Calculated properties

| formula | symmetry | method | cell volume per atom [Å3/atom] |
|---|---|---|---|
| YSbO2S | P3m1 | PBEsol | 16.4 |